Calculated properties

IrPdGe (space group #129), (1 0 0) facet, 7.7 Å slab
functional: DFT (PBEsol)
computed energy band gap: 0.00 eV